{"compound": "monoclinic ordered Mg0.5Cd0.5Se0.75Te0.25", "space_group": "C2, monoclinic", "system": "S substitutional on Se (S_Se) (site 2 of 2), 1/12 substitution", "method": "PBEsol", "substitution energy [eV]": -0.21}
{"compound": "SrCuSi3", "space_group": "I4mm", "system": "As substituting for Si (5-fold site), 1 in 27", "method": "r2SCAN+D3(BJ)-ATM", "substitution energy [eV]": -0.05}